DFT results

Formula; Space group; System; Functional; Seebeck coefficient at 900 K and a carrier concentration of 1e+18 cm⁻³ [μV/K]; Seebeck coefficient at 900 K and a carrier concentration of 1e+19 cm⁻³ [μV/K]; Seebeck coefficient at 900 K and a carrier concentration of 1e+20 cm⁻³ [μV/K]; Seebeck coefficient at 900 K and a carrier concentration of 1e+21 cm⁻³ [μV/K]
cotunnite-type plumbous bromide; Pnma; valence-band holes; HSE06 + SOC; 849; 650; 452; 253